First-principles data

Q: What does RPBE give for substitutional Co on Si sites at the (110) twin boundary of MnP-type NiSi (one solute atom per 0.68 nm²) (remark: not checked against measurements)?
A: The min E<sub>seg</sub> vs. substitutional solute in bulk NiSi (E<sub>seg</sub> < 0: segregation favored) is -0.95 eV.